DFT results

compound, space group, case, method, result
MgCd3Ti4N8, P1, -, PET-OMat-S+D3(BJ) (machine-learned potential), formation enthalpy -0.91 eV atom⁻¹
Cd₂ZnS₃ (cadmium zinc sulfide), "Pmn2₁, No. 31", "neutral sulfur self-interstitial (Sᵢ), 24-atom supercell, elemental reference states", PBEsol, formation enthalpy 1.56 eV
anti-NiAs-type niobium nitride, -, "arsenic dopant on a nitrogen site (As_N), 1 of 18 replaced", HSE06, ΔE_sub 5.75 eV
beta-tungsten disilicide, -, "iridium dopant on a tungsten site (Ir_W), 1 of 9 replaced", r2SCAN, ΔE_sub 1.66 eV